DFT results

21R-Ba7Ca2Mn5O20 by r²SCAN -> bulk modulus B 96 GPa
zirconium beryllium germanide Zr3Be2Ge2 (No. 71) by r²SCAN -> bulk modulus B 136 GPa
VTcN4H4 (No. 51) by r2SCAN+rVV10 -> bulk modulus B 84 GPa
Sr4SnTe5 (R-3m) by r2SCAN+rVV10 -> bulk modulus B 38 GPa
intermetallic LaZn13 (No. 226) by r²SCAN -> bulk modulus B 94 GPa
ordered BaHf0.25Ti0.75O3 (No. 160) by r²SCAN -> bulk modulus B 136 GPa
Co4AlSi6P (No. 215) by r²SCAN -> bulk modulus B 186 GPa
Si8H3Br3 (No. 173) by r²SCAN -> bulk modulus B 27 GPa
Sc6O5N (No. 12) by r²SCAN -> bulk modulus B 191 GPa
cesium vanadium selenide Cs2VSe3 (No. 12) by r²SCAN -> bulk modulus B 15 GPa
AuO (Pbcn) by r²SCAN -> bulk modulus B 102 GPa
calcium lanthanum carbide CaLa2C6 (No. 14) by r²SCAN -> bulk modulus B 86 GPa
TiTa3 (Pm-3n) by r²SCAN -> bulk modulus B 185 GPa
GeIrSe (No. 14) by r2SCAN+rVV10 -> bulk modulus B 151 GPa
MgZn4O5 (Cmc21) by r²SCAN -> bulk modulus B 144 GPa
KAuGe (P213) by r²SCAN -> bulk modulus B 41 GPa
TaO(PO4) (P4/n) by r2SCAN+rVV10 -> bulk modulus B 82 GPa
Zn3W3O8 (Cm) by r2SCAN+U -> bulk modulus B 192 GPa
PdBi2 (I4/mcm) by r²SCAN -> bulk modulus B 81 GPa
DyCuZnAl2 (I4mm) by PBEsol -> bulk modulus B 98 GPa
GaGe2Si4As (No. 25) by r²SCAN -> bulk modulus B 82 GPa
Ho5In3Al (P63/mcm) by PBEsol -> bulk modulus B 64 GPa
tungsten sulfoselenide (WSeS) (No. 164) by r2SCAN+D4 -> bulk modulus B 54 GPa
zinc silicon arsenide (ZnSiAs2) (No. 160) by r2SCAN+rVV10 -> bulk modulus B 72 GPa
intermetallic Ca2TlIn (No. 225) by r²SCAN -> bulk modulus B 37 GPa
NiTe2O5 (P-1) by r2SCAN+U -> bulk modulus B 72 GPa
HgIn2O2IBr2 (No. 2) by r2SCAN+rVV10 -> bulk modulus B 19 GPa
Zr4N3Cl2 (No. 164) by r2SCAN+D4 -> bulk modulus B 79 GPa
lithium cadmium aluminum telluride LiCd2AlTe4 (No. 31) by r2SCAN+rVV10 -> bulk modulus B 35 GPa
AgGaAl (P3m1) by r²SCAN -> bulk modulus B 90 GPa
nickel palladium phosphide NiPdP4 (No. 10) by PBEsol -> bulk modulus B 156 GPa
intermetallic Cu13Cd2Sn3 (No. 119) by r²SCAN -> bulk modulus B 122 GPa